Relaxed structures from a DFT study of O on Ge's site at the intrinsic stacking fault on (111) in Ge (Fd-3m)

They can include metastable forms, forms that only their symmetry keeps from distorting, and reference structures, such as a clean host or a free molecule. Many lattices were held, and may come from another functional. Learned potentials proposed many of the starting structures, and made any amorphous part.

A periodic cell with the fault and a point defect at one site (191 Ge and 1 O atoms), relaxed in r2SCAN:
192
Lattice="12.0491 -6.9566 0 0 13.9131 0 0 0 26.2725" pbc="T T T"
Ge 0 6.987 0.004
Ge 12.047 -6.927 2.44
Ge 6.022 -3.45 2.439
Ge 10.037 -3.441 2.426
Ge 4.005 0.027 2.45
Ge 8.028 0.029 2.44
Ge 2.01 3.515 2.426
Ge 6.023 3.506 2.441
Ge 4.018 6.986 2.44
Ge 12.048 0.058 2.476
Ge 10.044 3.511 2.458
Ge 8.041 6.983 2.451
Ge 2.003 10.467 2.457
Ge -0.001 2.36 3.226
Ge 8.036 -4.605 3.257
Ge 1.997 -1.129 3.283
Ge 6.02 -1.13 3.26
Ge 10.039 -1.123 3.26
Ge 8.031 2.348 3.264
Ge 4.01 2.351 3.259
Ge 2.008 5.833 3.259
Ge 6.027 5.826 3.261
Ge 10.05 5.827 3.285
Ge 0 9.342 3.334
Ge 4.017 9.305 3.263
Ge 8.031 -4.583 5.717
Ge 12.045 -4.592 5.671
Ge 6.01 -1.118 5.72
Ge 10.046 -1.111 5.718
Ge 4.011 2.373 5.722
Ge 8.03 2.358 5.726
Ge 2 5.845 5.717
Ge 6.035 5.836 5.721
Ge 4.016 9.314 5.724
Ge 1.996 -1.094 5.751
Ge 10.05 5.864 5.753
Ge 0 9.401 5.83
Ge 10.05 -5.725 6.547
Ge 4.004 -2.282 6.544
Ge 8.03 -2.266 6.53
Ge 1.99 1.228 6.548
Ge 6.01 1.201 6.54
Ge -0.001 4.674 6.53
Ge 4.016 4.69 6.533
Ge 8.044 4.675 6.545
Ge 2.007 8.163 6.549
Ge 6.035 8.156 6.537
Ge 10.042 1.209 6.551
Ge 0 11.75 6.73
Ge 10.346 -5.757 8.985
Ge 4.007 -2.276 9.001
Ge 8.03 -2.295 8.98
Ge 12.046 -2.247 8.987
Ge 1.705 1.195 8.992
Ge 5.945 1.185 8.994
Ge 10.021 1.185 9.003
Ge 4.018 4.655 8.983
Ge 8.039 4.685 9.001
Ge 2.04 8.13 9.001
Ge 6.099 8.143 8.99
Ge 0.013 11.642 9.296
Ge 10.059 -3.451 9.78
Ge 6.027 -3.45 9.814
Ge 7.987 0.015 9.819
Ge 3.846 0.054 9.785
Ge 1.982 3.506 9.786
Ge 6.02 3.505 9.815
Ge 0 7.003 9.823
Ge 4.064 6.968 9.821
Ge 8.199 7.019 9.779
Ge 9.999 3.481 9.871
Ge 2.056 10.418 9.869
O 0.108 13.146 10.38
Ge 10.054 -3.515 12.249
Ge 8.035 6.923 12.247
Ge 0.015 13.638 12.166
Ge 8.022 -0.052 12.29
Ge 4.014 -0.034 12.253
Ge 1.994 3.442 12.254
Ge 6.027 3.447 12.286
Ge 10.005 3.406 12.332
Ge 0 6.926 12.295
Ge 4.028 6.904 12.291
Ge 2.043 10.361 12.331
Ge 6.022 10.404 12.286
Ge 1.966 1.083 13.003
Ge 10.089 8.036 12.988
Ge 8.039 -2.374 13.107
Ge 12.047 -2.356 13.105
Ge 6.019 1.123 13.101
Ge 10.024 1.093 13.133
Ge 4.009 4.582 13.109
Ge 8.022 4.616 13.127
Ge 2.025 8.049 13.134
Ge 6.03 8.081 13.1
Ge 4.023 11.571 13.128
Ge -0.001 11.434 13.186
Ge 1.979 1.109 15.514
Ge 10.074 8.063 15.505
Ge 8.038 -2.358 15.584
Ge 6.02 1.127 15.579
Ge 10.035 1.119 15.604
Ge 0 4.61 15.58
Ge 4.013 4.599 15.585
Ge 8.027 4.613 15.599
Ge 2.016 8.075 15.605
Ge 6.032 8.084 15.579
Ge 0 11.536 15.641
Ge 4.023 11.569 15.6
Ge 10.05 -3.531 16.379
Ge 4 -0.017 16.391
Ge 8.025 -0.038 16.414
Ge 2.002 3.428 16.383
Ge 6.022 3.445 16.412
Ge 10.027 3.438 16.432
Ge 0.001 6.924 16.42
Ge 4.028 6.919 16.415
Ge 8.055 6.94 16.388
Ge 2.025 10.394 16.431
Ge 6.03 10.402 16.412
Ge 0.002 13.873 16.406
Ge 10.043 -3.509 18.847
Ge 2.006 3.448 18.85
Ge 4.006 -0.012 18.855
Ge 8.027 -0.024 18.872
Ge 6.024 3.456 18.87
Ge 10.034 3.453 18.885
Ge 0 6.933 18.874
Ge 4.023 6.933 18.872
Ge 8.044 6.945 18.852
Ge 2.015 10.409 18.884
Ge 6.026 10.413 18.87
Ge 0 13.894 18.868
Ge 6.014 -1.176 19.682
Ge 10.04 -1.186 19.679
Ge 0 2.301 19.688
Ge 4.013 2.302 19.688
Ge 8.027 2.295 19.699
Ge 2.011 5.771 19.68
Ge 6.037 5.78 19.681
Ge 10.041 5.779 19.688
Ge 0 9.254 19.695
Ge 4.023 9.252 19.699
Ge 8.037 9.259 19.687
Ge 2.008 12.736 19.688
Ge 6.016 -1.163 22.145
Ge 10.039 -1.167 22.143
Ge 4.013 2.315 22.149
Ge 2.01 5.79 22.144
Ge 6.032 5.794 22.145
Ge 8.034 9.272 22.148
Ge -0.001 2.319 22.153
Ge 8.029 2.311 22.159
Ge 10.041 5.793 22.15
Ge 0 9.268 22.154
Ge 4.019 9.268 22.159
Ge 2.006 12.75 22.15
Ge 10.042 -5.799 22.971
Ge 8.028 -2.319 22.963
Ge 2.007 1.158 22.971
Ge 6.019 1.155 22.974
Ge 10.041 1.153 22.973
Ge 0 4.642 22.975
Ge 4.022 4.638 22.964
Ge 8.036 4.634 22.975
Ge 2.009 8.11 22.973
Ge 6.031 8.112 22.974
Ge 0 11.591 22.971
Ge 4.013 11.591 22.975
Ge 10.041 -5.783 25.432
Ge 4.011 -2.307 25.438
Ge 8.027 -2.303 25.423
Ge 2.005 1.173 25.432
Ge 6.018 1.17 25.435
Ge 10.039 1.172 25.436
Ge 8.036 4.649 25.439
Ge 12.048 4.649 25.433
Ge -0.001 4.664 25.44
Ge 4.02 4.653 25.424
Ge 2.008 8.129 25.436
Ge 6.029 8.126 25.435
Ge 10.037 -3.457 26.242
Ge 2.012 3.499 26.242
Ge 6.023 -3.464 26.25
Ge -0.001 0.012 26.252
Ge 4.01 0.014 26.259
Ge 8.029 0.015 26.252
Ge 6.024 3.492 26.252
Ge 10.044 3.491 26.263
Ge 4.019 6.971 26.252
Ge 8.038 6.97 26.26
Ge 2.004 10.448 26.263

A periodic cell with the fault and a point defect at one site (191 Ge and 1 O atoms), relaxed in r2SCAN:
192
Lattice="12.0491 -6.9566 0 0 13.9131 0 0 0 26.2725" pbc="T T T"
Ge 6.046 -3.49 0.004
Ge 0.016 -0.009 2.44
Ge 4.047 -0.009 2.422
Ge 8.054 -0.005 2.443
Ge 6.044 3.471 2.44
Ge 0.016 6.944 2.44
Ge 4.032 6.942 2.443
Ge 2.032 10.413 2.422
Ge 6.062 -3.5 2.475
Ge 10.056 -3.489 2.456
Ge 2.018 3.463 2.455
Ge 10.06 3.478 2.455
Ge 8.049 6.95 2.456
Ge 2.042 -1.178 3.209
Ge 8.079 -4.663 3.328
Ge 6.051 -1.171 3.263
Ge 10.059 -1.166 3.27
Ge 0.009 2.302 3.282
Ge 4.04 2.306 3.252
Ge 8.052 2.313 3.267
Ge 2.023 5.785 3.267
Ge 6.041 5.786 3.27
Ge 10.061 5.8 3.282
Ge 0.024 9.263 3.253
Ge 4.041 9.259 3.262
Ge 2.054 -1.186 5.65
Ge 6.057 -1.177 5.722
Ge 10.068 -1.17 5.734
Ge 0.01 2.288 5.749
Ge 4.054 2.304 5.711
Ge 8.062 2.316 5.728
Ge 2.025 5.774 5.728
Ge 6.047 5.778 5.733
Ge 10.072 5.804 5.749
Ge 0.032 9.25 5.711
Ge 4.048 9.256 5.722
Ge 8.11 -4.683 5.82
Ge 4.049 -2.337 6.528
Ge 2.045 1.122 6.472
Ge 6.058 1.145 6.54
Ge 10.071 1.157 6.548
Ge 4.034 4.614 6.547
Ge 2.039 8.095 6.54
Ge 0.051 11.583 6.471
Ge 8.068 -2.337 6.559
Ge 0.019 4.614 6.554
Ge 8.063 4.634 6.554
Ge 6.059 8.095 6.559
Ge 10.137 -5.852 6.744
Ge 1.999 0.874 8.905
Ge 0.24 11.745 8.904
Ge 4.087 -2.36 8.987
Ge 8.066 -2.314 9.011
Ge 12.046 -2.345 9.011
Ge 6.049 1.154 8.995
Ge 10.111 1.252 9.005
Ge 3.97 4.531 9.004
Ge 8.053 4.653 9.011
Ge 2.026 8.098 8.995
Ge 6.036 8.083 9.012
O 0.662 -0.382 9.208
Ge 10.185 8.029 9.289
Ge 6.071 -3.506 9.833
Ge 4.073 -0.061 9.826
Ge 8.084 0.038 9.826
Ge 1.927 3.298 9.807
Ge 6.039 3.469 9.824
Ge 10.156 3.64 9.808
Ge 0.016 6.948 9.824
Ge 4.008 6.892 9.827
Ge 2.088 10.418 9.826
Ge 10.053 -3.494 9.873
Ge 8.05 6.951 9.876
Ge 11.841 -6.834 11.999
Ge 6 -3.465 12.306
Ge 9.994 -3.438 12.339
Ge 3.95 0.015 12.291
Ge 7.986 0.04 12.298
Ge 12.013 0.013 12.297
Ge 1.97 3.474 12.28
Ge 5.996 3.502 12.298
Ge 10.026 3.513 12.281
Ge 3.958 6.976 12.299
Ge 7.972 6.977 12.341
Ge 1.963 10.485 12.292
Ge 1.865 1.142 13.017
Ge 11.994 4.772 13.018
Ge 3.985 -2.302 13.117
Ge 7.991 -2.275 13.132
Ge 12.023 -2.304 13.128
Ge 5.962 1.186 13.117
Ge 10.006 1.189 13.108
Ge 3.973 4.651 13.108
Ge 8.006 4.651 13.13
Ge 5.962 8.129 13.133
Ge 1.952 8.155 13.117
Ge 9.977 -5.761 13.169
Ge 1.946 1.159 15.53
Ge 12.018 4.692 15.532
Ge 10 -5.775 15.636
Ge 3.995 -2.307 15.59
Ge 8.003 -2.294 15.604
Ge 12.029 -2.3 15.601
Ge 5.989 1.175 15.592
Ge 10.016 1.184 15.586
Ge 3.983 4.647 15.586
Ge 8.006 4.646 15.603
Ge 1.976 8.138 15.593
Ge 5.988 8.129 15.605
Ge 12.017 -6.936 16.424
Ge 6 -3.464 16.424
Ge 10.015 -3.449 16.428
Ge 3.97 0.018 16.389
Ge 8.006 0.026 16.417
Ge 12.02 0.02 16.417
Ge 1.981 3.473 16.397
Ge 5.994 3.493 16.417
Ge 10.032 3.506 16.399
Ge 3.981 6.967 16.418
Ge 7.996 6.965 16.43
Ge 1.969 10.466 16.389
Ge 12.03 -6.946 18.883
Ge 6.006 -3.469 18.878
Ge 10.022 -3.462 18.884
Ge 3.987 0.013 18.856
Ge 8.014 0.016 18.875
Ge 12.029 0.011 18.874
Ge 1.99 3.476 18.86
Ge 6.004 3.489 18.874
Ge 10.033 3.493 18.862
Ge 3.993 6.963 18.875
Ge 8.008 6.964 18.885
Ge 1.981 10.452 18.856
Ge 8.016 -4.628 19.699
Ge 12.032 -4.627 19.695
Ge 1.992 -1.151 19.696
Ge 6.003 -1.146 19.682
Ge 10.023 -1.143 19.701
Ge 3.999 2.325 19.691
Ge 8.021 2.337 19.686
Ge 12.035 2.33 19.691
Ge 1.987 5.798 19.685
Ge 6.002 5.805 19.702
Ge 10.024 5.806 19.695
Ge 3.993 9.287 19.683
Ge 6.017 -1.153 22.146
Ge 8.032 2.328 22.148
Ge 2 5.793 22.147
Ge 4.007 9.278 22.146
Ge 8.026 -4.634 22.158
Ge 12.043 -4.634 22.156
Ge 2.006 -1.158 22.159
Ge 10.034 -1.153 22.16
Ge 4.01 2.32 22.152
Ge 12.045 2.323 22.152
Ge 6.015 5.799 22.161
Ge 10.035 5.801 22.156
Ge 10.036 -5.794 22.977
Ge 4.019 -2.32 22.976
Ge 8.026 -2.314 22.975
Ge 12.044 -2.317 22.979
Ge 2.005 1.162 22.975
Ge 6.026 1.165 22.965
Ge 10.038 1.167 22.977
Ge 4.009 4.637 22.977
Ge 8.029 4.643 22.979
Ge 12.046 4.64 22.975
Ge 2.004 8.112 22.965
Ge 6.018 8.12 22.975
Ge 10.045 -5.799 25.437
Ge 4.034 -2.329 25.44
Ge 8.039 -2.321 25.437
Ge 2.015 1.155 25.435
Ge 6.038 1.16 25.425
Ge 10.048 1.161 25.438
Ge 0.004 4.631 25.44
Ge 4.019 4.631 25.438
Ge 8.041 4.638 25.44
Ge 2.015 8.104 25.425
Ge 6.03 8.112 25.438
Ge 0.008 11.591 25.435
Ge 4.035 -0.003 26.239
Ge 2.021 10.422 26.239
Ge 10.046 -3.483 26.264
Ge 0.008 -0.003 26.254
Ge 8.043 -0.002 26.255
Ge 2.013 3.471 26.265
Ge 6.034 3.476 26.252
Ge 10.051 3.479 26.265
Ge 4.024 6.95 26.255
Ge 0.008 6.951 26.252
Ge 8.041 6.956 26.264

A periodic cell with the fault and a point defect at one site (191 Ge and 1 O atoms), relaxed in r2SCAN:
192
Lattice="12.0491 -6.9566 0 0 13.9131 0 0 0 26.2725" pbc="T T T"
Ge 6.028 -3.478 2.438
Ge 10.044 -3.478 2.432
Ge 0.001 0.001 2.418
Ge 4.017 0 2.416
Ge 8.034 -0.001 2.437
Ge 2.009 3.479 2.416
Ge 6.025 3.479 2.429
Ge 10.04 3.48 2.438
Ge 0.002 6.959 2.438
Ge 4.016 6.958 2.437
Ge 8.034 6.955 2.438
Ge 2.01 10.437 2.432
Ge 2.01 -1.152 3.235
Ge 0.008 2.317 3.235
Ge 4.014 2.318 3.229
Ge 8.038 -4.638 3.256
Ge 6.022 -1.156 3.252
Ge 10.044 -1.16 3.255
Ge 8.031 2.319 3.255
Ge 2.01 5.793 3.252
Ge 6.024 5.796 3.255
Ge 10.047 5.801 3.253
Ge 0.002 9.28 3.256
Ge 4.018 9.279 3.255
Ge 8.045 -4.64 5.72
Ge 6.013 -1.152 5.715
Ge 10.049 -1.164 5.719
Ge 2.01 -1.079 5.69
Ge 0.07 2.28 5.69
Ge 3.95 2.28 5.683
Ge 8.024 2.316 5.72
Ge 2.009 5.784 5.715
Ge 6.018 5.792 5.72
Ge 10.053 5.804 5.715
Ge 0.004 9.287 5.72
Ge 4.016 9.286 5.719
Ge 10.083 -5.779 6.509
Ge 3.984 -2.294 6.508
Ge 8.027 -2.313 6.518
Ge 5.987 1.179 6.507
Ge 10.043 1.161 6.528
Ge 0.005 4.597 6.508
Ge 4.014 4.596 6.507
Ge 8.041 4.643 6.518
Ge 2.01 8.108 6.518
Ge 6.027 8.117 6.528
Ge 0.037 11.622 6.51
Ge 2.014 1.163 6.715
Ge 10.162 -5.765 8.972
Ge 8.009 -2.306 8.973
Ge 3.929 -2.232 8.97
Ge 5.901 1.193 8.969
Ge 10.04 1.16 8.986
Ge 0.032 4.518 8.97
Ge 3.983 4.514 8.969
Ge 8.055 4.651 8.973
Ge 2.008 8.089 8.973
Ge 6.025 8.115 8.985
Ge 0.088 11.683 8.972
O 1.993 1.15 9.716
Ge 10.019 -3.465 9.809
Ge 5.971 -3.424 9.8
Ge 7.955 0.019 9.799
Ge 3.77 0.139 9.843
Ge 2.006 3.195 9.843
Ge 6.046 3.491 9.809
Ge 10.095 3.534 9.8
Ge 0.02 6.884 9.8
Ge 3.994 6.88 9.799
Ge 8.108 6.976 9.8
Ge 2.009 10.41 9.809
Ge 0.24 0.138 9.854
Ge 6.017 -3.469 12.274
Ge 10.037 -3.475 12.283
Ge 0.028 0.017 12.32
Ge 3.985 0.017 12.311
Ge 8.02 0.001 12.274
Ge 2.007 3.442 12.311
Ge 6.029 3.481 12.283
Ge 10.048 3.487 12.275
Ge 0.004 6.946 12.274
Ge 4.011 6.945 12.274
Ge 8.044 6.958 12.275
Ge 2.008 10.43 12.283
Ge 10.042 -5.794 13.111
Ge 8.027 -2.317 13.106
Ge 12.048 -2.325 13.109
Ge 6.018 1.162 13.108
Ge 10.039 1.158 13.088
Ge 4.015 4.631 13.108
Ge 8.036 4.64 13.107
Ge 2.007 8.11 13.106
Ge 6.023 8.115 13.088
Ge 0.003 11.594 13.111
Ge 4.01 11.596 13.109
Ge 2.007 1.159 13.203
Ge 10.043 -5.796 15.589
Ge 4.013 -2.316 15.588
Ge 8.03 -2.318 15.583
Ge 6.02 1.16 15.587
Ge 10.04 1.159 15.57
Ge 0 4.633 15.588
Ge 4.014 4.634 15.587
Ge 8.034 4.638 15.584
Ge 2.007 8.113 15.583
Ge 6.024 8.116 15.57
Ge 0.002 11.596 15.589
Ge 2.008 1.159 15.656
Ge 10.039 -3.477 16.41
Ge 4.024 -0.004 16.432
Ge 8.034 0.002 16.403
Ge 12.047 0 16.403
Ge 2.008 3.487 16.432
Ge 6.026 3.479 16.409
Ge 10.042 3.477 16.404
Ge 4.018 6.957 16.403
Ge 8.032 6.958 16.404
Ge 12.042 6.952 16.431
Ge 2.009 10.433 16.41
Ge 6.024 10.433 16.403
Ge 10.038 -3.477 18.868
Ge 4.021 -0.004 18.883
Ge 8.032 0.001 18.862
Ge 12.047 0 18.863
Ge 2.007 3.484 18.883
Ge 6.025 3.479 18.867
Ge 10.041 3.477 18.863
Ge 4.017 6.956 18.862
Ge 8.031 6.957 18.863
Ge 12.043 6.953 18.883
Ge 2.008 10.432 18.868
Ge 6.023 10.433 18.863
Ge 8.031 -4.638 19.684
Ge 12.047 -4.636 19.691
Ge 6.03 -1.163 19.69
Ge 10.04 -1.157 19.684
Ge 4.018 2.32 19.69
Ge 8.034 2.319 19.684
Ge 2.008 5.804 19.69
Ge 6.025 5.799 19.684
Ge 10.036 5.794 19.69
Ge -0.001 9.274 19.684
Ge 4.018 9.274 19.684
Ge 2.008 12.751 19.691
Ge 8.031 -4.637 22.145
Ge 12.047 -4.636 22.15
Ge 6.027 -1.161 22.148
Ge 10.039 -1.158 22.144
Ge 4.018 2.32 22.149
Ge 8.035 2.32 22.144
Ge 2.008 5.8 22.148
Ge 6.027 5.798 22.144
Ge 10.04 5.796 22.148
Ge 0 9.273 22.145
Ge 4.017 9.273 22.144
Ge 2.008 12.751 22.15
Ge 10.038 -5.796 22.965
Ge 8.034 -2.319 22.967
Ge 12.048 -2.315 22.965
Ge 2.009 1.16 22.964
Ge 6.029 1.16 22.964
Ge 10.042 1.16 22.967
Ge 4.019 4.641 22.964
Ge 8.034 4.638 22.966
Ge 2.009 8.117 22.967
Ge 6.025 8.116 22.967
Ge 0 11.592 22.965
Ge 4.019 11.591 22.965
Ge 10.038 -5.795 25.424
Ge 8.032 -2.317 25.426
Ge 12.047 -2.316 25.424
Ge 2.009 1.16 25.422
Ge 6.029 1.161 25.423
Ge 10.042 1.16 25.428
Ge 4.02 4.64 25.423
Ge 8.036 4.64 25.424
Ge 2.009 8.114 25.426
Ge 6.026 8.116 25.428
Ge 0.001 11.591 25.424
Ge 4.018 11.59 25.424
Ge 6.027 -3.479 26.249
Ge 10.04 -3.476 26.245
Ge 4.021 -0.001 26.233
Ge 8.035 0.001 26.248
Ge 2.009 3.483 26.233
Ge 6.03 3.481 26.242
Ge 10.042 3.479 26.249
Ge 0.001 6.959 26.249
Ge 4.018 6.958 26.248
Ge 8.034 6.957 26.249
Ge 12.048 6.956 26.234
Ge 2.01 10.433 26.245

A periodic cell with the fault and a point defect at one site (191 Ge and 1 O atoms), relaxed in r2SCAN:
192
Lattice="12.0491 -6.9566 0 0 13.9131 0 0 0 26.2725" pbc="T T T"
Ge 10.061 -3.486 0.021
Ge 2.012 10.455 0.021
Ge 8.044 0.002 2.445
Ge 10.054 3.487 2.443
Ge 4.023 6.964 2.444
Ge 8.046 6.963 2.443
Ge 6.039 -3.476 2.451
Ge 10.077 -3.489 2.496
Ge 0.012 0.006 2.465
Ge 4.022 0.005 2.46
Ge 2.015 3.48 2.461
Ge 6.037 3.485 2.457
Ge 0.009 6.968 2.451
Ge 2.017 10.471 2.496
Ge 8.048 -4.637 3.278
Ge 6.035 -1.155 3.266
Ge 10.053 -1.154 3.27
Ge 2.015 -1.107 3.347
Ge 0.05 2.298 3.348
Ge 4.024 2.322 3.271
Ge 8.051 2.323 3.26
Ge 2.017 5.804 3.266
Ge 6.038 5.81 3.26
Ge 10.051 5.803 3.271
Ge 0.009 9.288 3.278
Ge 4.027 9.283 3.27
Ge 8.058 -4.634 5.738
Ge 6.033 -1.151 5.723
Ge 10.046 -1.15 5.726
Ge 4.067 2.347 5.735
Ge 8.071 2.333 5.717
Ge 2.02 5.8 5.724
Ge 6.055 5.822 5.717
Ge 10.063 5.81 5.729
Ge 0.016 9.295 5.738
Ge 4.028 9.274 5.725
Ge 2.019 -1.106 5.851
Ge 0.053 2.3 5.852
Ge 4.028 -2.322 6.539
Ge 8.039 -2.313 6.54
Ge 6.068 1.175 6.524
Ge 0.004 4.648 6.54
Ge 4.051 4.666 6.524
Ge 8.055 4.65 6.539
Ge 2.017 8.118 6.54
Ge 10.051 -5.802 6.595
Ge 10.063 1.164 6.551
Ge 6.04 8.131 6.551
Ge 0.001 11.605 6.595
Ge 2.142 1.234 6.784
O 2.674 1.538 8.7
Ge 8.016 -2.338 8.993
Ge 3.923 -2.24 8.981
Ge 10.037 1.113 9.006
Ge 6.022 1.183 8.97
Ge 0.021 4.518 8.982
Ge 4.034 4.622 8.97
Ge 8.042 4.644 8.996
Ge 11.999 4.7 9.048
Ge 10.066 8.042 9.048
Ge 1.983 8.111 8.992
Ge 5.981 8.135 9.006
Ge 3.874 0.189 9.67
Ge 2.099 3.26 9.674
Ge 10.015 -3.534 9.806
Ge 5.963 -3.426 9.82
Ge 8.003 -0.028 9.82
Ge 0.159 0.095 9.775
Ge 6.041 3.488 9.803
Ge 10.035 3.453 9.829
Ge 0.014 6.878 9.821
Ge 3.976 6.944 9.82
Ge 8.005 6.965 9.829
Ge 1.946 10.441 9.806
Ge 3.914 0.042 12.202
Ge 1.993 3.371 12.205
Ge 11.971 6.913 12.233
Ge 10.011 -3.497 12.281
Ge 7.989 -0.02 12.289
Ge 12.027 -0.026 12.289
Ge 6.016 3.473 12.276
Ge 10.017 3.457 12.298
Ge 3.977 6.929 12.289
Ge 8.001 6.947 12.298
Ge 1.977 10.42 12.28
Ge 5.99 10.429 12.289
Ge 12.047 -2.363 13.062
Ge 3.977 -2.297 13.061
Ge 8.005 -2.337 13.115
Ge 1.911 1.104 13.145
Ge 5.963 1.148 13.072
Ge 10.006 1.134 13.113
Ge 3.976 4.591 13.072
Ge 8.014 4.627 13.123
Ge 12.021 4.621 13.12
Ge 1.978 8.102 13.115
Ge 5.984 8.099 13.113
Ge 10.012 8.101 13.121
Ge 8.013 -2.334 15.591
Ge 12.042 -2.347 15.558
Ge 1.98 1.144 15.612
Ge 5.988 1.144 15.564
Ge 10.018 1.141 15.591
Ge 3.985 4.614 15.564
Ge 8.009 4.624 15.596
Ge 12.026 4.623 15.594
Ge 1.985 8.107 15.591
Ge 5.996 8.106 15.591
Ge 10.016 8.104 15.594
Ge 3.988 11.603 15.558
Ge 10.028 -3.489 16.408
Ge 3.994 -0.01 16.421
Ge 8.002 -0.011 16.403
Ge 12.03 -0.024 16.401
Ge 1.988 3.464 16.421
Ge 5.997 3.463 16.4
Ge 10.019 3.463 16.417
Ge 3.991 6.936 16.403
Ge 8.008 6.945 16.417
Ge 12.021 6.941 16.425
Ge 1.993 10.43 16.407
Ge 5.994 10.431 16.4
Ge 10.028 -3.483 18.868
Ge 4.002 -0.011 18.881
Ge 8.011 -0.008 18.868
Ge 12.034 -0.015 18.866
Ge 1.991 3.472 18.881
Ge 6.004 3.466 18.865
Ge 10.023 3.467 18.876
Ge 3.998 6.942 18.868
Ge 8.014 6.947 18.876
Ge 12.029 6.945 18.881
Ge 1.997 10.427 18.868
Ge 6.004 10.429 18.866
Ge 12.033 -4.646 19.696
Ge 6.011 -1.17 19.703
Ge 10.024 -1.165 19.691
Ge 4.001 2.31 19.696
Ge 8.014 2.31 19.692
Ge 12.038 2.309 19.686
Ge 1.993 5.791 19.703
Ge 6.007 5.785 19.692
Ge 10.023 5.787 19.701
Ge 4.002 9.264 19.69
Ge 8.018 9.271 19.686
Ge 1.993 12.745 19.696
Ge 12.041 -4.641 22.158
Ge 6.021 -1.168 22.168
Ge 10.032 -1.163 22.155
Ge 4.007 2.314 22.158
Ge 8.021 2.313 22.156
Ge 12.043 2.314 22.152
Ge 1.999 5.798 22.168
Ge 6.013 5.79 22.156
Ge 10.032 5.792 22.163
Ge 4.009 9.27 22.155
Ge 8.025 9.272 22.152
Ge 2.001 12.748 22.158
Ge 8.034 -2.327 22.99
Ge 12.041 -2.322 22.982
Ge 2.001 1.155 22.978
Ge 6.016 1.155 22.983
Ge 10.035 1.157 22.974
Ge 4.008 4.632 22.983
Ge 8.023 4.632 22.978
Ge 12.045 4.634 22.98
Ge 2.002 8.121 22.989
Ge 6.019 8.112 22.974
Ge 10.035 8.114 22.98
Ge 4.01 11.589 22.982
Ge 10.046 -5.795 25.444
Ge 4.019 -2.319 25.446
Ge 2.009 1.16 25.44
Ge 6.023 1.158 25.446
Ge 10.043 1.161 25.436
Ge 0.001 4.64 25.446
Ge 4.014 4.637 25.446
Ge 8.032 4.637 25.44
Ge 6.027 8.116 25.436
Ge 0.004 11.598 25.444
Ge 8.046 -2.326 25.456
Ge 2.009 8.131 25.456
Ge 6.031 -3.479 26.263
Ge 0.007 0.004 26.27
Ge 4.014 0 26.268
Ge 8.038 0 26.258
Ge 2.007 3.476 26.268
Ge 6.025 3.478 26.266
Ge 10.045 3.481 26.256
Ge 0.003 6.962 26.263
Ge 4.019 6.96 26.258
Ge 8.037 6.959 26.256
